Calculated properties

DFT-PBEsol predicts that a neutral N interstitial in Zr7C3N4 (C2/m) (42-atom cell, from the pure elements) has a formation energy of 2.39 eV. SOGGA11 gives a neutral Mo-on-Se antisite (site 2 of 7) in TiMo3Se7Te (P1) (24-atom cell, from the pure elements) (remark: doubtful: it includes the strain energy of another functional's geometry) a formation energy of 2.74 eV. PET-OMat-S (machine-learned potential) predicts that a neutral Ni vacancy in La2YNi (Pnma) (32-atom cell, from the pure elements) has a formation energy of 1.09 eV. DFT-r2SCAN gives a neutral Te interstitial in MgCd4Zn2Te7 (Imm2) (28-atom cell, from the pure elements) a formation energy of 1.88 eV. BEEF-vdW gives a neutral Ru antisite on the Ga site (Ru_Ga) (5-fold site) in LaRuNiGa2 (P4/nmm) (pure-element reservoirs, 30-atom supercell) (remark: doubtful: it includes the strain energy of another functional's geometry) a formation energy of 1.60 eV. MACE-MPA-0 (machine-learned potential) gives a neutral O vacancy defect (Vac_O) (2-fold site) in EuSeO3Cl (Pnma) (pure-element reservoirs, 24-atom supercell) a formation energy of 1.71 eV. DFT-r2SCAN predicts that a neutral Sr interstitial in SrNiTeO6 (P312) (27-atom cell, from the pure elements) (remark: doubtful: it includes the strain energy of another functional's geometry) has a formation energy of -2.78 eV. HSE06+D3(BJ) predicts that a neutral Ta-on-Mo antisite (site 2 of 2) in TaNbMo2S8 (Pmm2) (24-atom cell, from the pure elements) (remark: doubtful: it includes the strain energy of another functional's geometry) has a formation energy of -1.08 eV. DFT-PBEsol predicts that a neutral Zn vacancy (site 3 of 4) in Mg3Zn4S7 (Cm) (42-atom cell, from the pure elements) (remark: doubtful) has a formation energy of 4.51 eV. DFT-PBEsol predicts that a neutral vanadium vacancy defect (Va_V) in Tl2VF6 (Fm-3m) (pure-element reservoirs, 36-atom supercell) (remark: doubtful) has a formation energy of 8.30 eV. TM predicts that a neutral Si vacancy defect (Va_Si) in V5RhSi2 (P-4m2) (pure-element reservoirs, 32-atom supercell) (remark: doubtful: it includes the strain energy of another functional's geometry) has a formation energy of 4.77 eV. DFT-HSE06 predicts that a neutral Zr vacancy defect (Vac_Zr) in Zr3CoPtNiAl3 (P3) (pure-element reservoirs, 27-atom supercell) (remark: doubtful: it includes the strain energy of another functional's geometry) has a formation energy of 4.18 eV.